DFT results

Cleavage along a (111) plane decorated with H interstitials in Si (silicon) (Fd3̄m, no. 227) (hydrogen sheet concentration 15.61/nm², equivalent to 2 in each primitive planar cell, neutral supercell, split at an interlayer distance of 2.36 Å) was studied in r2SCAN+rVV10 on r2SCAN geometries (remark: not checked against measurements; the guests by themselves already part the crystal), where its change in work of separation per H solute atom vs. the undoped crystal, without surface relaxation equals -1.34 eV, its maximum traction under rigid separation (estimated at the r2SCAN peak-traction opening) equals 0.35 GPa and its relative change in peak traction compared with the pure crystal, estimated at the r2SCAN peak opening equals -98.5 %.
A hydrogen interstitial (Hᵢ) in monoclinic hafnia (P2₁/c, no. 14) (charge 0, spin 1/2, about C1 symmetry, nucleus: O with 4 Hf at 2.14 to 2.26 Å, 2.47 Å from the atom with the most spin) was studied in HSE06 (remark: this charge is never the stable one), where its smallest-magnitude principal value of the ¹⁷O hyperfine tensor equals -3.82 MHz, its principal component of A(¹⁷O) with the second-largest magnitude equals -3.89 MHz, its ¹⁷O principal hyperfine coupling constant (largest in magnitude) equals -17.1 MHz and its core-polarization contribution to the ¹⁷O isotropic hyperfine coupling constant equals 3.31 MHz.
Within harmonic transition-state theory on optB88-vdW//rev-vdW-DF2, the reaction Ti(C2H5)CpCl2* → TiCpCl2* + C2H5* on Al-terminated γ-TiAl(110) (remark: the same calculation in rev-vdW-DF2 missed its lab check on barriers; the program warned about an electronic state; the barrier may be far too high, as the path may not begin at the reactant's lowest pose) is found to have a log10 of the forward rate constant in s⁻¹ at 200 °C of 0.2, a log10 of the forward rate constant in s⁻¹ at 300 °C of 2.6, a log10 of the forward rate constant in s⁻¹ at 400 °C of 4.2 and a lg(k_rev/s⁻¹) at 300 °C, site-normalised, unit coverages of -3.1.
A Zn atom (bonded to 3 O; 3.35 Å from the defect) at interstitial H (charge +1; as a hydroxyl; nearest metals In at 2.6 Å, Zn at 2.7 Å, Zn at 2.7 Å, Zn at 2.7 Å and Ga at 3.3 Å) in amorphous InGaZnO4 of low density (5.24 g/cm³) was studied in r²SCAN (remark: such values missed their lab check; a learned potential made the glass), where its ⁶⁷Zn quadrupolar coupling constant C_Q equals 52.6 MHz and its electric-field-gradient (EFG) asymmetry η equals 0.20.
Within HSE06, a Si atom (bonded to 1 F at 1.59 Å, 1 O at 1.62 Å and 2 Si at 2.33 to 2.36 Å; bonded to the added F; 0.8 Å into the Si from the interface) at a Si dangling bond (backed by two Si and one O) with added F (charge 0; 0.2 Å into the Si from the interface) in a stack of SiO₂/Si(001) (model 3) (remark: one small model of the interface) is found to have a ground-state Si partial charge from intrinsic atomic orbitals of 1.12 e.
Zn at the (10-11)[1-210] symmetric tilt grain boundary in hcp Ru (one solute atom per 0.66 nm²) was studied in PBEsol (remark: the same calculation in r2SCAN missed its lab check), where its lowest segregation energy, referenced to a substitutional site in bulk Ru (negative values favour segregation) equals -0.56 eV.
Mo Σ5 (001) twist GB (bcc) with O (most energetically favourable site, 1 impurity atom per 0.99 nm²) was studied in r²SCAN, where its solute-to-nearest-Mo distance for the O solute equals 2.17 Å, its q_Bader of the O solute equals -1.26 e and its Voronoi volume of the O solute equals 10.7 Å³.
gaseous YCp2(OiPr) was studied in PBE0-D3(BJ), where its total dipole moment equals 0.18 D, its energy of the highest-lying occupied molecular orbital equals -6.20 eV, its computed E_LUMO − E_HOMO equals 4.99 eV, its E_ZPVE equals 694.8 kJ mol⁻¹, its standard molar entropy S°_m(298 K) equals 549 J/(mol K) and its calculated harmonic wavenumber of the strongest IR absorption band equals 792 1/cm.
A Ga atom (bonded to 4 O; 3.99 Å from the defect) at an O vacancy holding one H (charge -1; as H on metal; the missing O was bonded to 2 In and 1 Ga; nearest metals Ga at 1.6 Å, In at 1.9 Å, In at 2.3 Å, In at 3.2 Å and Zn at 3.3 Å) in amorphous phase of In-Ga-Zn-O with 1:2:1 cation stoichiometry was studied in LAK on r2SCAN geometries (remark: such values missed their lab check; a learned potential made the glass; metals trap two of the electrons, and in HSE06 such forms are almost never as stable as charge +1; the sign means little, as η is near 1), where its ⁷¹Ga NMR quadrupolar coupling parameter C_Q equals -15.4 MHz.
The etch step (*O)3Si(OH) + H2O(g) + H2O(g) → (*O)2Si(OH)2 + *OH + H2O(g) (H2O breaking the Si-O back bond, with a second H2O as the proton's relay) on a-SiO₂ surface with OH coverage of 4.1 nm⁻² (Si center with Si-O distances of 1.60, 1.63, 1.64 and 1.64 Å before reaction, 1.64 Å bond cleaved, 1.45 nm² simulation cell) was studied in r2SCAN+rVV10 (remark: one patch of a glass that a learned potential made; one site of one small amorphous model; the surface is metastable, as it has a lower form; charges from the smooth valence density), where its Bader effective charge of the reacting Si atom at the reaction's saddle point equals 3.25 e.
Within ωB97X-D3(BJ), the gas-phase reaction RuO4 + SiF(OH)(OSiH3)2 → RuO3(OSiF(OSiH3)2)(OH) (second reactant: a molecular model of a silanol beside a fluoride; surface modeled: silica) (remark: a species has a lower, rearranged form) is found to have a d(H–O) of the broken bond in the product of 1.85 Å, a Mayer bond order of the broken H-O bond in the product of 0.02, a r(Ru–O) for the bond formed in the product of 2.00 Å, a Mayer's bond order for the new ruthenium-oxygen bond in the reaction product of 0.67, a r(H–O) for the bond formed in the product of 0.98 Å and a Mayer's bond order for the new hydrogen-oxygen bond in the reaction product of 0.93.
the decomposition of chemisorbed or physisorbed PF₂ to surface-bound PF and F on Al/Ir-terminated IrAl(110) was studied in optB88-vdW//rev-vdW-DF2 (remark: the same calculation in rev-vdW-DF2 missed its lab check; the saddle has no imaginary mode on a rigid slab; an earlier saddle may be higher), where its forward barrier Ea,fwd, referenced to the adsorbed reactant equals 0.16 eV.
the aqueous conversion of [Zn(OH)(H2O)5]⁺ (octahedral, singlet) to [Zn(OH)(H2O)4]⁺ (trigonal bipyramidal, singlet) (balanced by liquid water) was studied in LC-ωPBE-D3(BJ)/SMD//B3LYP-D4 with no outer waters (remark: not checked against measurements), where its ΔG° at 25 °C equals -8.6 kJ mol⁻¹.
Within HSE06, interstitial hydrogen in amorphous indium gallium zinc oxide (In:Ga:Zn = 2:1:2) (averaged over sites) (remark: a learned potential made the glass; not checked against measurements; the RPA puts such levels lower in energy; some of its traps are shallow in r2SCAN, and may ionise in a larger cell) is found to have a (+1/-1) charge transition level below the CBM of -0.80 eV and a (+1/-1) charge transition level below the conduction band minimum, after any downhill hop in each charge state of -0.80 eV.
The recoil ejection of SiF from the surface of Si0.5Ge0.5(100)-(2×1), with one H on each dimer atom, then modified (H replaced by F: 3.3 per nm²) (SiF with 3 Si-Ge bonds to the surface given a translational kick straight out along the normal, its Si starting 1.52 Å under the highest atom, in a 1.22 nm² cell at 0 K) was studied in r²SCAN, where its mean length of its Si-Ge bonds to the surface (before the kick) equals 2.41 Å, its Si-F bond length within the group (before the kick) equals 1.62 Å and its pre-recoil total Bader charge of the fragment equals 0.25 e.
surface-bound SiHF on silicon-terminated Mo₅Si₃(110) was studied in r2SCAN+rVV10//rev-vdW-DF2 (remark: the same calculation in rev-vdW-DF2 missed its lab check), where its energy of formation from HF(g), SiH₄(g) and H₂(g) equals -2.06 eV.
Si-terminated TiSi(210) (lattice constants b < c < a) with adsorbed CH₃ was studied in rev-vdW-DF2, where its nearest surface Si distance from adsorbate C equals 2.01 Å, its nearest surface Ti distance from adsorbate C equals 2.53 Å, its nearest surface Ti distance from adsorbate H equals 2.14 Å and its longest C-H bond length in the adsorbate equals 1.13 Å.
The reaction Si2H6(g) → SiH3* + SiH3* (dissociative adsorption; SiH3 goes to the Ge atom and SiH3 to the Sn atom) at the two atoms of one dimer (bare Ge and bare Sn) on 2×1-reconstructed Ge(001), otherwise H-terminated (2.56 nm² simulation cell) was studied in r2SCAN+rVV10, where its Si-Ge bond length of the newly formed bond in the product equals 2.37 Å and its Si-Sn bond length of the newly formed bond in the product equals 2.58 Å.
Within LAK on r2SCAN geometries, an In atom (bonded to 5 O; to 6 O without the defect; 2.22 Å from the defect) at an O vacancy (charge 0; the missing O was bonded to 1 In and 2 Ga; nearest metals Ga at 1.6 Å, Ga at 1.7 Å, In at 2.2 Å, In at 3.3 Å and Ga at 3.5 Å) in a-In-Ga-O (cation ratio In:Ga = 1:2) (remark: such values missed their lab check, which had only other elements; a learned potential made the glass) is found to have a ¹¹⁵In C_Q of 291 MHz.
Er on Al's site in alpha-Al2O3 (R-3c) (neutral, 1e20 defects/cm³) was studied in r2SCAN + T-matrix and Boltzmann transport (remark: this method missed its lab check), where its defect contribution to the mean phonon scattering rate at 2 THz equals 5.6 ns⁻¹, its defect contribution to the mean phonon scattering rate at 3 THz equals 330 ns⁻¹, its defect contribution to the mean phonon scattering rate at 4 THz equals 370 ns⁻¹, its defect contribution to the mean phonon scattering rate at 6 THz equals 90 ns⁻¹, its defect contribution to the mean phonon scattering rate at 8 THz equals 110 ns⁻¹ and its defect contribution to the mean phonon scattering rate at 12 THz equals 160 ns⁻¹.
Cl-adsorbed NiSi(001) (MnP prototype, Si-terminated, one adsorbate atom per supercell) (cleaved so that the top layer lies 0.59 Å above the next layer, (Ni), surface cell of 103 Å²) was studied in LAK + Boltzmann transport (remark: the same calculation in r2SCAN missed its lab check on pure metals; the bare face reconstructs in this cell), where its diffusivity of surface scattering, 1 - p (0 if perfectly specular) equals 0.445, its Δρ·d per surface, thick-film limit, averaged over current directions equals 7.98 μΩ cm nm, its one surface's contribution to (ρ − ρ0)d in a thick film with current along [010] equals 9.22 μΩ cm nm, its one surface's contribution to (ρ − ρ0)d in a thick film with current along [100] equals 6.70 μΩ cm nm, its defect cross-section for diffuse scattering equals 2.6 Å² and its added resistivity × thickness versus the clean surface, scaled to one defect per nm² equals 0.47 μΩ cm nm.
the aqueous cleavage of the Si-O bond of Si(OSi(OH)3)2F-OSi(OH)3 (a cluster model of SiO2) by water (+3 explicit H2O, pure H2O, associative, not the lowest path found) was studied in ωB97M-V/C-PCM//B3LYP-D4 (remark: this method missed its lab check), where its maximum Gibbs energy rise from the reactants or any minimum to a later transition state at 25 °C equals 71.4 kJ mol⁻¹.
gaseous Mo(C6H6)(CO) (name: (benzene)(carbonyl)molybdenum) was studied in ωB97X-D3(BJ), where its net atomic charge of molybdenum in the Hirshfeld scheme equals 0.39 e, its Hirshfeld charge on the benzene ligand equals -0.21 e and its Hirshfeld charge on the CO ligand equals -0.18 e.
monoclinic (P21/c) HfO2 with uncompensated vacancies on 4.69% of the O sites (stress-free, Hf32O61 cell) was studied in HSE06 on r2SCAN+rVV10 geometries (remark: not checked against measurements), where its computed bandgap energy (counting any defect levels) equals 1.78 eV.
Within DD-PBE0, interstitial hydrogen in amorphous indium gallium zinc oxide (In:Ga:Zn = 2:1:3) (162-atom supercell, sample 1) (remark: a learned potential made the glass; the activation energy is too high, to judge by measurements) is found to have a percolation barrier for migration, referenced to the deepest site, charge +1 of 1.51 eV.
Within PBEsol ΔSCF on r2SCAN+rVV10 geometries, a C atom (in CH3; bonded to 3 H, and to Si of the surface) of reacted AlMe2(OiPr) (split into C4H10AlFO (with F from the slab, on F) and CH3 (on Si)) on β-Si3N4(0001) with 6.0 F and 6.0 NH per nm² (coverage 0.67 per nm²) (remark: not checked against measurements; other products may be lower) is found to have a C 1s binding energy shift relative to C bonded to 3 H and Al in gas-phase AlMe2(OiPr) of -0.41 eV.
W on C's site in 4H-SiC (P63mc) (on the 2b site with 4 Si neighbours at a mean 1.88 Å) was studied in r²SCAN (remark: the spin is unsure), where its number of unpaired electrons in the +3 charge state equals 1, its number of unpaired electrons in the +2 charge state equals 0.0, its number of unpaired electrons in the +1 charge state equals 1, its number of unpaired electrons in the 0 charge state equals 0.0, its number of unpaired electrons in the -1 charge state equals 1 and its W local moment for q = +3 (PAW sphere) equals 0.62 Bohr magnetons.
Within ωB97M-V/C-PCM//B3LYP-D4, the Si–Si cleavage step in silicon wet etching by aqueous OH⁻ with N(CH₃)₄⁺ (cluster model SiH(SiH₃)₂-SiH₃) (explicit solvation by 3 extra waters, 1 molar etchant in preassociated form, associative channel) (remark: this method missed its lab check; in ωB97M-V/SMD it lies below a neighboring minimum, so is no barrier from that side) is found to have a free energy of the third activated complex (H transfer) relative to the sum of the individual reactant free energies at 25 °C of 30.1 kJ mol⁻¹.
Within transition-state theory on optB88-vdW//r2SCAN+rVV10, the reaction Ru(tmm)(CO)3 → Ru(tmm)(CO)2* + CO* (Ru(tmm)(CO)3 = tricarbonyl(trimethylenemethane)ruthenium) at a full inhibitor layer of pyridine (bound by pyridine → C5H4N* + ½ H2; 4.7 per nm²), less one molecule per cell, on bare W(110) surface (lateral cell area 1.48 nm², under 10 Pa of gas) (remark: not checked against measurements; from a constrained structure, not a true saddle; the final products' energy is unknown; with estimated vibrations) is found to have a log10 of the site-normalised net rate (s⁻¹) at 150 °C, parallel reactions not considered of -18.3, a log10 of the site-normalised net rate (s⁻¹) at 250 °C, parallel reactions not considered of -15.4 and a log10 of the site-normalised net rate (s⁻¹) at 350 °C, parallel reactions not considered of -13.4.
Within vdW-DF2, BF₃/(2×2)-O/Ir(111) with a quarter monolayer of fcc-site O (non-dissociative adsorption, θ = 0.98 nm⁻²) (remark: not checked against measurements; a bond of the surface opens) is found to have an E_ads (negative for stable adsorption) of 0.00 eV.
The reaction BuPO3H2 → O2P(OH)Bu* + H* (by O-H scission; BuPO3H2 = butylphosphonic acid) on bare Cu(111) surface (1.48 nm² periodic slab model) was studied in r2SCAN+rVV10 (remark: not checked against measurements), where its annealed-surface reaction energy, separated reactants to adsorbed products equals -1.81 eV.
Within PBEsol, Ru on Al's site in RhAl (Pm-3m) (remark: it's magnetic in only some functionals) is found to have a Ru defect site moment along the supercell's total magnetic moment of 0.00 Bohr magnetons.